Crystal	Symmetry	System	Method	Remark	Result
Cu2HgSnTe4	I-42m	vanadium at the Hg position, on 1 of 4 sublattice sites	r2SCAN+D3(BJ)	doubtful: the moment doesn't fit the electron count, so bands are partly filled on this k-mesh	computed gap between filled and empty levels 0.000 eV
BaMnCO3F2	P63/m	neutral Mn vacancy, 48-atom cell	HSE06	-	computed gap between filled and empty levels 0.076 eV; net spin moment of the cell 23 μB; largest spin moment on one atom 4.316 μB
orthorhombic silicon diselenide	Ibam	Ir at the Si position, on 1 of 12 sublattice sites	DD-r2SCANH	-	computed gap between filled and empty levels 1.955 eV; net spin moment of the cell 1 μB; largest spin moment on one atom 0.538 μB
Sn3PtS6Te2	Cm	In at the Sn position (next to 4 S and 2 Te), on 1 of 12 sublattice sites	WC	-	computed gap between filled and empty levels 0.000 eV